We ran r²SCAN on triclinic RbH2I3O9 (P1) and found that its electrons per atom (filled shells, Rb 4p) is 6.0, its band centre from the valence band top (filled shells, Rb 4p) is -8.25 eV, its electrons per atom (filled shells, H 1s) is 0.3, its band centre from the valence band top (filled shells, H 1s) is -6.53 eV, its electrons per atom (filled shells, I 5p) is 2.3 and its band centre from the valence band top (filled shells, I 5p) is -4.95 eV.
When Li4Hg4In3 (P2/m) is calculated with r²SCAN, the mean Bader charge (Li) is 0.87 e, the mean Bader charge (Hg) is -0.77 e and the mean Bader charge (In) is -0.13 e.
We ran r2SCAN+U on monoclinic InGa2MoO6 (C2/c) and found that its mean spins with what they induce (Mo) is 3 μB.
We ran r²SCAN on orthorhombic Zr3Cu4Sn4 (Immm) and found that its permittivity at 633 nm (ε1) is 11 and its permittivity at 633 nm (ε2) is 22.